According to DFT-PBEsol, Mo2TaZr (Fm-3m) (keeping the ZrTaNb2 lattice) has an electronic density of states near the Fermi level (within about 0.2 eV) of 1.303 states/eV per atom and a mean Fermi speed of 4.876 10⁵ m/s.
At the OFR2 level, HfNb2N (P4/nmm) (+2% biaxial strain in the (001) plane) (remark: doubtful: the average over energy may be far from the value at the Fermi level itself, and can even change the other way) shows an electronic density of states near the Fermi level (within about 0.2 eV) of 0.682 states/eV per atom.
At the DFT-PBEsol level, TiMoNi (Fmmm) shows an electronic density of states near the Fermi level (within about 0.2 eV) of 1.059 states/eV per atom, a Voigt–Reuss–Hill shear modulus of 74.37 GPa, an E_VRH of 199.8 GPa, a direction-averaged Drude plasma frequency of 3.673 eV, a directionally averaged resistivity–mean free path product of 10.43 10⁻¹⁶ Ω m² and a ν (Hill average) of 0.343.
At the DFT-HSE06 level, PbSnGe2Te6 (P312) (ε_biax = -1% in the (0001) plane) shows an electronic density of states near the Fermi level (within about 0.2 eV) of 0.203 states/eV per atom.
According to DFT (LDA), ScGe2SbSe5 (P3m1) has an electronic density of states near the Fermi level (within about 0.2 eV) of 0.194 states/eV per atom.
According to AM05, Rh3W (P63/mmc) (remark: doubtful) has an electronic density of states near the Fermi level (within about 0.2 eV) of 0.734 states/eV per atom.
At the DFT-r2SCAN level, lutetium monotelluride (P4/nmm) shows an electronic density of states near the Fermi level (within about 0.2 eV) of 0.498 states/eV per atom, a mean Fermi speed of 4.987 10⁵ m/s, a direction-averaged Drude plasma frequency of 3.744 eV, a basal-plane Drude plasma energy ħω_p of 4.357 eV, a Drude ħω_p (c-axis component) of 2.017 eV and a directionally averaged resistivity–mean free path product of 20.10 10⁻¹⁶ Ω m².
At the r2SCAN+SOC level, V3Zr3N4 (R32) shows an electronic density of states near the Fermi level (within about 0.2 eV) of 0.582 states/eV per atom.
At the DFT (LDA) level, Hf2ZrGa3 (Cmmm) (+2.25% biaxial strain in the (001) plane) shows an electronic density of states near the Fermi level (within about 0.2 eV) of 0.728 states/eV per atom.
At the DFT-r2SCAN level, LiAuCa (Imm2) (external pressure of 3 GPa) shows an electronic density of states near the Fermi level (within about 0.2 eV) of 0.450 states/eV per atom.
According to DFT (LDA), Ir2LaB2C (I4/mmm) has an electronic density of states near the Fermi level (within about 0.2 eV) of 0.399 states/eV per atom.
At the DFT (LDA) level, B11 AgTi (+2.4% uniaxial deformation along [110]) shows an electronic density of states near the Fermi level (within about 0.2 eV) of 0.484 states/eV per atom and a mean Fermi speed of 3.582 10⁵ m/s.
According to DFT-r2SCAN, Sc2PSe (P4/mmm) has an electronic density of states near the Fermi level (within about 0.2 eV) of 0.372 states/eV per atom, a mean Fermi speed of 6.605 10⁵ m/s, a direction-averaged Drude plasma frequency of 4.860 eV, a basal-plane Drude plasma energy ħω_p of 4.835 eV, a Drude ħω_p (c-axis component) of 4.909 eV and a directionally averaged resistivity–mean free path product of 14.95 10⁻¹⁶ Ω m².
According to DFT (LDA), Al3Cu2IrY3 (P-62m) has an electronic density of states near the Fermi level (within about 0.2 eV) of 0.846 states/eV per atom.
According to DFT-r2SCAN, Ru2TaSb (P4/mmm) (keeping the HfRu2Sb lattice) has an electronic density of states near the Fermi level (within about 0.2 eV) of 0.986 states/eV per atom, a mean Fermi speed of 3.367 10⁵ m/s, a direction-averaged Drude plasma frequency of 5.000 eV, a basal-plane Drude plasma energy ħω_p of 3.761 eV, a Drude ħω_p (c-axis component) of 6.834 eV and a directionally averaged resistivity–mean free path product of 9.067 10⁻¹⁶ Ω m².
According to DFT-HSE06, CuAuYMg (F-43m) has an electronic density of states near the Fermi level (within about 0.2 eV) of 0.570 states/eV per atom and a mean Fermi speed of 6.469 10⁵ m/s.
According to DFT-HSE06, Cu5ZrSb (P4/mmm) has an electronic density of states near the Fermi level (within about 0.2 eV) of 0.440 states/eV per atom.
At the DFT-PBEsol level, Sn2Rh (Fm-3m) shows an electronic density of states near the Fermi level (within about 0.2 eV) of 0.388 states/eV per atom, a mean Fermi speed of 8.367 10⁵ m/s, a Voigt–Reuss–Hill shear modulus of 33.54 GPa, an E_VRH of 91.65 GPa, a C11 of 163.4 GPa and a C12 of 89.79 GPa.
According to DFT-r2SCAN, InGa3P2Sb2 (P3m1) (on the lattice of InAl3P2Sb2) has an electronic density of states near the Fermi level (within about 0.2 eV) of 0.031 states/eV per atom.
At the DFT-r2SCAN level, Pt3V5 (P-4m2) shows an electronic density of states near the Fermi level (within about 0.2 eV) of 1.397 states/eV per atom.
According to DFT-HSE06, Ba2CuO2F2 (I4/mmm) has an electronic density of states near the Fermi level (within about 0.2 eV) of 0.085 states/eV per atom.
At the MVS level, Al3Rh2 (P-3m1) (keeping the Pt2Al3 lattice) shows an electronic density of states near the Fermi level (within about 0.2 eV) of 0.571 states/eV per atom.
According to DFT-HSE06, ScCaTeSe (R3m) (keeping the CaYTeSe lattice) has an electronic density of states near the Fermi level (within about 0.2 eV) of 0.485 states/eV per atom and a mean Fermi speed of 4.577 10⁵ m/s.
According to TM, ScNi2In (Fm-3m) has an electronic density of states near the Fermi level (within about 0.2 eV) of 0.614 states/eV per atom and a mean Fermi speed of 4.885 10⁵ m/s.